Calculated properties

* MgZrF6 in P21/c: HSE06 theoretical smallest direct gap 9.23 eV
* HgScO2 in P2/m, monoclinic: HSE06 theoretical smallest direct gap 3.21 eV, theoretical band gap with SOC 2.84 eV, crystal density 6.47 g cm⁻³, signed distance to the hull of all other phases (positive above) 83 meV per atom
* Th3N4 in I-43d, cubic: HSE06 theoretical smallest direct gap 2.79 eV, crystal density 11.36 g cm⁻³, signed distance to the hull of all other phases (positive above) 111 meV per atom; vs observed: Th3N4 (rhombohedral, R-3m): density 10.5 g/cm³ (theoretical density)
* Cd2SiS4 in Pnma: HSE06 theoretical smallest direct gap 2.79 eV
* EuP5O14 in P21/c: HSE06 theoretical smallest direct gap 3.44 eV
* Li2AlBS4 in I-4: HSE06 theoretical smallest direct gap 4.06 eV, crystal density 2.16 g cm⁻³, signed distance to the hull of all other phases (positive above) 29 meV per atom
* Li2HgZn2SnS6 in P-4, tetragonal: HSE06 theoretical smallest direct gap 2.63 eV, theoretical band gap with SOC 2.60 eV
* GaZrTaO6 in P321, trigonal: HSE06 theoretical smallest direct gap 5.32 eV